Calculated properties

At the r2SCAN+rVV10 level, a C atom (in C2H5; bonded to 3 H and C) of reacted AlEt3 (split into C4H10Al (on O) and C2H5 (on Si)) on SiO$_{2}$ (amorphous, 4.1 surface OH per nm²) (adsorbate coverage of 0.69 per nm²) (remark: one small patch, and a learned potential made the glass; the surface is metastable, as it has a lower form; other products may be lower) shows a d$_{min}$(C–H) of 1.08 Å, a longest C–H bond of 1.09 Å, a carbon–carbon bond length of 1.52 Å and a height above the topmost non-hydrogen atom of the adsorbate-free surface of -1.2 Å.